Simulation summary

## BaPtZn in P-6m2, (11-20) surface, 17.5 Å film
HSE06 results
calculated E_gap: 0.0 eV

## Bi2Si3O9 in P63/m
SCAN0 results
calculated widest gap in the density of states around EF: 5.852 eV
calculated HOMO-LUMO gap: 5.852 eV

## NiPtSb4 in P2/m, neutral missing Ni atom, relative to the pure elements, supercell of 24 atoms
HSE06 results
remark: doubtful: it includes the strain energy of another functional's geometry
ΔEf: 2.4 eV

## NbW2Mo in Immm, (010) surface, 4.5 Å film
HSE06 results
remark: doubtful: it includes the strain energy of another functional's geometry
surface formation energy: 3.3 J m⁻²

## Al2FeLiO6 in C2/m, Co atom occupying a Fe lattice site, 1/5 substitution
r2SCAN+rVV10 results
remark: not the ground state; doubtful: the cell isn't fully relaxed
calculated widest gap in the density of states around EF: 0.578 eV
calculated HOMO-LUMO gap: 0.286 eV

## Al3RhS6 (11-20) in R-3, t_film = 9.0 Å
HSE06 results
average distance from each atom to its closest neighbor: 2.301 Å
film thickness (nucleus to nucleus): 8.658 Å
shortest interatomic distance d_min: 2.224 Å

## TlBa2PCl2 in P-6m2, neutral antisite Tl on the Ba sublattice, relative to the pure elements, supercell of 24 atoms
AM05 results
ΔEf: 2.1 eV

## NiIrScMg in F-43m, Au atom occupying an Ir lattice site, 1/8 substitution
PBEsol results
substitution energy: 0.1 eV